Calculated properties

compound	symmetry	system	theory	remark	result
Al$_5$InN$_5$As	P3m1	-	rVV10	-	density of states within about 0.4 eV of the Fermi level 0.118 states/eV per atom
MnTaP2	P-3m1	-	DFT-PBE	-	net magnetic moment 0.50 μB/atom
Ga$_3$PSb$_2$	C222	-	DFT-PBEsol	doubtful: it includes the strain energy of another functional's geometry	formation energy -0.16 eV/atom
Pd$_5$La	P6/mmm	-	DFT-PBEsol	-	density of states within about 0.2 eV of the Fermi level 0.883 states/eV per atom
CoMnSe	F$\bar{4}$3m	-	DFT-PBE	-	volume 14.9 Å³/atom
InGaN2	Pmn21	-1% uniaxial strain along [010]	GFN1-xTB (tight binding)	-	energy relative to the unstrained cell 0.494 meV/atom; uniaxial stress, positive in tension -1.076 GPa
Sb10Se3	R-3m	-	vdW-DF-C09	-	formation energy -0.11 eV/atom
PbSnNi$_3$S$_2$	R$\bar{3}$m	biaxially strained by +3% in the (0001) plane	DFT-PBE	-	volume 18.1 Å³/atom